Simulation summary

When PtRuHfSi2 (I-4m2, no. 119) is calculated with DFT (PBEsol), the formation energy is -0.83 eV per atom. We ran r2SCAN meta-GGA on an atomically thin sheet of SnHfS2Se2 and found that its formation energy is -0.99 eV per atom. When Na2CuSbI6 (P4/m, no. 83) is calculated with r2SCAN meta-GGA (remark: doubtful: it includes the strain energy of another functional's geometry), the formation energy is -0.76 eV per atom. We ran DFT (PBEsol) on SbGaAl6N8 (Pm, no. 6) and found that its formation energy is -1.02 eV per atom.